Calculated properties

With ωB97X-D3(BJ), we obtain for the gas-phase reaction Zr(N(CH3)2)4 + HI → Zr(N(CH3)2)3I + HN(CH3)2 a bond length r(Zr–N) (reactant 1, reacting bond) of 2.05 Å, a BO_Mayer(Zr–N) of the reacting bond in reactant 1 of 0.90, a Hirshfeld charge q_Zr in reactant 1 of 0.67 e, a length of the reacting H–I bond in the second reactant of 1.61 Å and a Mayer's bond order for the reacting hydrogen-iodine bond in the second-listed reactant of 0.99.